TaCu3Po2Se2 [Cmm2]
functional: r2SCAN+rVV10
E_form: -0.3 eV per atom

orthorhombic CsSmZnTe3 [Cmcm, no. 63]
functional: r2SCAN+rVV10
conduction-band density-of-states effective mass: 0.96 m0
CB effective density of states at 300 K: 2.3e+19 per cm³
energy difference between the first and second conduction bands: 0.20 eV
hole effective mass m_p*: 0.46 m0
density of states effective mass of holes: 0.78 m0
valence band effective density of states N_v at 300 K: 1.7e+19 per cm³